Computed values

α-cristobalite SiO2(101) with 4.9 single silanols per nm², reaction O-Fe(iPr-amd)* + H2O + H2O → O-Fe(OH)* + HiPr-amd + H2O (co-reactant's ligand exchange; following O-H* + Fe(iPr-amd)2 → O-Fe(iPr-amd)* + HiPr-amd; the grafted Fe is bonded to one O and one OH of the surface; iPr-amd = N,N'-diisopropylacetamidinato), 1.63 nm² cell by ωB97M-V//r2SCAN+rVV10 (remark: r2SCAN+rVV10 missed its lab check on barriers) => activation barrier relative to the adsorbed state 0.42 eV, apparent barrier referenced to separated reactants -0.92 eV, reverse reaction barrier relative to the adsorbed product state 0.46 eV, ΔE‡_overall, largest rise from any state to a subsequent one, desorption step included 2.19 eV